First-principles data

compound & symmetry & system & method & work function [eV] \\
\hline
Ca2Mg4Zn & R-3m & (0001)-oriented surface, 14.8 Å thick & LDA & 4.00 \\